hybrid DFT (HSE06) predicts that germanium incorporated on the yttrium sublattice paired with germanium incorporated on the yttrium sublattice in bixbyite Y2O3 (charge +1, spin 1/2, on the Y site with 6 O at a mean 2.28 Å and the Y site with 6 O at a mean 2.28 Å, about C1 symmetry, nucleus: Y with 6 O at 2.22 to 2.48 Å, 3.69 Å from the atom with the most spin) (remark: this charge is never the stable one; the isotropic part lacks core polarization) has an isotropic HFCC of ⁸⁹Y of -7.22 MHz and a ⁸⁹Y uniaxial hyperfine constant (A∥ − a_iso)/2 of -0.72 MHz.